DFT results

r2SCAN meta-GGA gives L10 PdAu [P4/mmm] an elastic shear modulus of 43 GPa and a modulus of elasticity in tension of 119 GPa.

r2SCAN meta-GGA gives Ti5FeSb2 [I4/mcm] an elastic shear modulus of 61 GPa and a modulus of elasticity in tension of 158 GPa.

r2SCAN+U gives Li$_3$CuFe$_2$O$_6$ [C2/m] an elastic shear modulus of 78 GPa and a modulus of elasticity in tension of 196 GPa.

r2SCAN meta-GGA gives MnZr4(PO4)6 [R-3] an elastic shear modulus of 45 GPa and a modulus of elasticity in tension of 118 GPa.

r2SCAN meta-GGA predicts that TaNi$_4$Al$_3$ [R$\bar{3}$m] has an elastic shear modulus of 69 GPa and a modulus of elasticity in tension of 185 GPa.

r2SCAN meta-GGA predicts that La$_2$Bi$_4$O$_9$ [C2] has an elastic shear modulus of 30 GPa and a modulus of elasticity in tension of 81 GPa.

r2SCAN meta-GGA gives IrCuB [Fdd2] an elastic shear modulus of 72 GPa and a modulus of elasticity in tension of 193 GPa.

r2SCAN+U gives NiIn2GeO6 [P21/c] an elastic shear modulus of 85 GPa and a modulus of elasticity in tension of 223 GPa.

r2SCAN meta-GGA gives Cd$_3$BeTe$_4$ [P$\bar{4}$3m] an elastic shear modulus of 18 GPa and a modulus of elasticity in tension of 48 GPa.

r2SCAN+rVV10 predicts that orthorhombic ZnSnN2 [Pna21] has an elastic shear modulus of 69 GPa and a modulus of elasticity in tension of 181 GPa.

r2SCAN meta-GGA predicts that δ-TaN [Fm-3m] has an elastic shear modulus of 117 GPa and a modulus of elasticity in tension of 316 GPa. Measurements on TaN (hcp) find a Young's modulus of 575.6 GPa.

r2SCAN meta-GGA predicts that mullite-type BiMn$_2$O$_5$ has an elastic shear modulus of 75 GPa and a modulus of elasticity in tension of 192 GPa.

r2SCAN meta-GGA predicts that Y$_2$Sc$_2$O [P4/mmm] has an elastic shear modulus of 46 GPa and a modulus of elasticity in tension of 113 GPa.

r2SCAN meta-GGA gives LaRhGa$_2$ [Cmmm] an elastic shear modulus of 35 GPa and a modulus of elasticity in tension of 93 GPa.

r2SCAN+U gives Cu2VO3(AsO4) [Cc] an elastic shear modulus of 29 GPa and a modulus of elasticity in tension of 79 GPa.

r2SCAN meta-GGA predicts that CuNi$_3$O$_6$ [P$\bar{1}$] has an elastic shear modulus of 48 GPa and a modulus of elasticity in tension of 125 GPa.